DFT results

Formula  Case  Theory  Remark  log10 γ (reaction probability per gas-phase collision with the surface, no blocking by the layer, 300 °C)
*CH3OH → *CH3O + *H on CH3*-precovered Ru(0001), 5.9 CH3* nm⁻²  1.02 nm² cell  harmonic transition-state theory on RPBE//rev-vdW-DF2  any barrier to entering the layer is left out  -9.0
reaction Ir(MeCp)(cod)* → Ir(cod)* + (MeCp)* on Ir(111) precovered with 1.2 (MeCp) per nm²  1.61 nm² cell, cod: 1,5-cyclooctadiene  harmonic transition-state theory on optB88-vdW//rev-vdW-DF2  the same calculation in rev-vdW-DF2 missed its lab check on clean surfaces' barriers; the path may rise further; any barrier to entering the layer is left out; only an estimate, as no saddle converged; may be too fast, as any rise to the separated fragments isn't counted  -4.6
MoO2F2* → MoO2F* + F* on Mo(110) precovered with 10.7 O/nm²  1.12 nm² cell  harmonic transition-state theory on RPBE//rev-vdW-DF2  the layer has a lower arrangement that the search missed; the layer rearranges into a higher form than its reference, and a lower one may exist  -2.3